formula, symmetry, method, transverse speed of sound in a polycrystal [km/s], elastic Debye temperature [K]
FeCo4Pd3Pt2, "Pmmm, #47", EAM (force field), 2.239, 318.7
Sc6AsP2Sb3, C2/m, MACE-MPA-0 (machine-learned potential), 3.023, 355.7
Cd4ZnHgS4Se2, "Cm, #8", Stillinger-Weber (force field), 2.501, 283.4
Cd3HgSSe3, Amm2, r2SCAN, 1.598, 176.2